| crystal | case | method | remark | isotropic ²⁹Si hyperfine parameter A_iso [MHz] | anisotropic part b of the silicon-29 hyperfine interaction (where A∥ = a + 2b) [MHz] |
|---|---|---|---|---|---|
| baddeleyite-type hafnium(IV) oxide | Si-In pair (Si_Hf–In_Hf), charge 0, spin 1/2, about C1 symmetry, nucleus: Si with 5 O at 1.67 to 1.84 Å, part of the defect, 1.73 Å from the atom with the most spin | hybrid DFT (HSE06) | a lower, rearranged state exists; the isotropic part lacks core polarization | 20.5 | -0.47 |
| zircon-type hafnium(IV) silicate | B-B pair (B_Si–B_Si), charge -1, spin 1/2, about C1 symmetry, nucleus: Si with 4 O at 1.62 to 1.63 Å, 3.21 Å from the atom with the most spin | DD-PBE0 on HSE06 geometries | this charge is never the stable one; the isotropic part lacks core polarization | 0.81 | -0.37 |